DFT results

When a Si atom (in Cl3Si; bonded to 3 Cl, and to Al of the surface) of the adsorbed product of the step Si2Cl6 → SiCl3* + SiCl3* (SiCl3 = trichlorosilyl) on bare AlN(10-10) (coverage 1.08 per nm²) is calculated with PBEsol ΔSCF on r²SCAN+rVV10 geometries (remark: its lab check passed, but had no case like this; the product may have lower forms), the core-level Si 2p3/2 binding energy (from the vacuum level of the adsorbate-free surface, calibrated to one measured line) is 107.14 eV.